MnFe4Pt3Ni2 (C2/m, monoclinic), Cu replacing Ni, 1 of 6 replaced | GGA-PBEsol | D(E) averaged from about 0.4 eV below to about 0.4 eV above EF: 0.956 states/eV per atom | spin polarization near the Fermi level: -9.89 % | net magnetic moment of the simulation cell (spin only): 48.16 Bohr magnetons | largest single-site spin moment (m_max): 3.067 Bohr magnetons
TaWO4 (Cm, monoclinic), neutral vacant W site, 36-atom supercell | TASK | D(E) averaged from about 0.4 eV below to about 0.4 eV above EF: 0.222 states/eV per atom
Au2Cu2Sn (I4mm), neutral Cu-on-Au antisite (10-fold site), 25-atom cell | HSE | D(E) averaged from about 0.4 eV below to about 0.4 eV above EF: 0.248 states/eV per atom
Ba4Pd3Cu (Pmm2, orthorhombic) | r²SCAN | D(E) averaged from about 0.4 eV below to about 0.4 eV above EF: 0.457 states/eV per atom
W2Mo3AlN6 (P3m1, trigonal), neutral vacant Mo site (site 3 of 3), 48-atom supercell | LDA | D(E) averaged from about 0.4 eV below to about 0.4 eV above EF: 0.552 states/eV per atom
GeSi7 (R-3m, rhombohedral), Al replacing Si (next to 6 Si), 1 of 28 replaced | MS0 | D(E) averaged from about 0.4 eV below to about 0.4 eV above EF: 0.466 states/eV per atom
CaCoMnGe2 (I-4m2, tetragonal) | r²SCAN (remark: doubtful) | D(E) averaged from about 0.4 eV below to about 0.4 eV above EF: 0.410 states/eV per atom | spin polarization near the Fermi level: 12.79 % | largest single-site spin moment (m_max): 3.488 Bohr magnetons
Sc2TiZnN (P4/mmm), neutral Ti-on-Zn antisite, 30-atom cell | BLYP | D(E) averaged from about 0.4 eV below to about 0.4 eV above EF: 0.803 states/eV per atom
HfPtGa6 (R-3m, rhombohedral) | LDA | D(E) averaged from about 0.4 eV below to about 0.4 eV above EF: 0.296 states/eV per atom
Ba3Ta4O12 (Im-3m), S substituting for O, 8.33% S | HSE | D(E) averaged from about 0.4 eV below to about 0.4 eV above EF: 0.181 states/eV per atom
Fe4Al3B2 (P4/mmm) | HSE | D(E) averaged from about 0.4 eV below to about 0.4 eV above EF: 0.165 states/eV per atom
BaCaSrFeO6 (I-4, tetragonal) | r²SCAN | D(E) averaged from about 0.4 eV below to about 0.4 eV above EF: 0.408 states/eV per atom | spin polarization near the Fermi level: -71.86 % | largest single-site spin moment (m_max): 2.473 Bohr magnetons
Nb2V3Al (R-3m, rhombohedral) | r²SCAN | D(E) averaged from about 0.4 eV below to about 0.4 eV above EF: 1.054 states/eV per atom
Mg3Cu8Zn (Cm, monoclinic), neutral Zn on the Cu site (site 2 of 6), 36-atom supercell | r2SCAN+D3(BJ) | D(E) averaged from about 0.4 eV below to about 0.4 eV above EF: 0.360 states/eV per atom
IrAgCu6 (P4/mmm) | HSE | D(E) averaged from about 0.4 eV below to about 0.4 eV above EF: 0.308 states/eV per atom
HfZrSe2Te2 (Pm, monoclinic), neutral Se on the Te site (site 1 of 4), 24-atom supercell | vdW-DF-cx | D(E) averaged from about 0.4 eV below to about 0.4 eV above EF: 0.199 states/eV per atom